Computed values

Calculations on W4Ge3 (P4/nmm) with r²SCAN yield a magnetic moment per atom of 0.0 μB/atom.

Calculations on AgAl3O5 (P21/m, #11) with r²SCAN yield a magnetic moment per atom of 0.0 μB/atom.

With r2SCAN+U, we obtain for SrMn(CO3)2 (P21/c, #14) a magnetic moment per atom of 0.0 μB/atom.

With r²SCAN, we obtain for Sr4O3 (P-3m1, #164) a magnetic moment per atom of 0.0 μB/atom.

Calculations on Cs9(CN)2I7 (C2/m, #12) with r²SCAN yield a magnetic moment per atom of 0.0 μB/atom.

Calculations on Be4SnS4 (I41md, #109) with r2SCAN+rVV10 yield a magnetic moment per atom of 0.0 μB/atom.

Calculations on Co3ZnGa3 (Pnma) with r²SCAN yield a magnetic moment per atom of 0.0 μB/atom.

With r²SCAN, we obtain for NaCdAs (Pnma) a magnetic moment per atom of 0.0 μB/atom.

With r²SCAN, we obtain for Y2Pt3Si (Pc, #7) a magnetic moment per atom of 0.0 μB/atom.

Calculations on Ca3Fe2Cu2As4 (Pm) with r²SCAN yield a magnetic moment per atom of 0.0 μB/atom.

With r²SCAN, we obtain for ordered In0.6Al0.4N (P3, #143) a magnetic moment per atom of 0.0 μB/atom.

With r²SCAN, we obtain for NbAuSn2 (I4/mmm, #139) a magnetic moment per atom of 0.0 μB/atom.

With r²SCAN, we obtain for Al3OF7 (C2, #5) a magnetic moment per atom of 0.0 μB/atom.

Calculations on ZnInTe (Amm2) with r2SCAN+rVV10 yield a magnetic moment per atom of 0.0 μB/atom.

Calculations on Hg2OS (P21/c, #14) with r2SCAN+rVV10 yield a magnetic moment per atom of 0.0 μB/atom.

Calculations on TiO2 (Pmmn, #59) with r2SCAN+U+rVV10 yield a magnetic moment per atom of 0.0 μB/atom.

With r²SCAN, we obtain for Al2Mo3N6 (P63/mcm) a magnetic moment per atom of 0.0 μB/atom.

Calculations on FeCo2Ga4 (P4/mmm, #123) with r²SCAN yield a magnetic moment per atom of 0.0 μB/atom.

With r²SCAN, we obtain for Sc4CS3 (C2/c, #15) a magnetic moment per atom of 0.0 μB/atom.

With r²SCAN, we obtain for SnSi5 (P-3m1, #164) a magnetic moment per atom of 0.0 μB/atom.

With r²SCAN, we obtain for Lu2RuO6 (P212121) a magnetic moment per atom of 0.2 μB/atom.

With r2SCAN+rVV10, we obtain for Zn2CrS4 (P21/m, #11) (remark: the magnetic order is undecided) a magnetic moment per atom of 0.4 μB/atom.

With r²SCAN, we obtain for Ti4Mn3Al (R-3m, #166) a magnetic moment per atom of 0.5 μB/atom.

With r2SCAN+rVV10, we obtain for LaBi3O6 (Ia-3, #206) a magnetic moment per atom of 0.0 μB/atom.